Computed values

* cubic Rh (Fm$\bar{3}$m), pair formed by an off-center F_Rh substitutional defect and an interstitial C atom, 108-site supercell, C–F distance 4.62 Å, no shared host neighbors, C coordinated by 6 Rh and F by 3 Rh: DFT (r2SCAN) off-center displacement of F 0.50 angstrom
* cubic Ir (Fm$\bar{3}$m), pair formed by an off-center F_Ir substitutional defect and an interstitial C atom, 108-site supercell, C–F distance 1.33 Å, 3 shared host neighbors, C coordinated by 3 Ir and F by 12 Ir: DFT (r2SCAN) off-center displacement of F 0.12 angstrom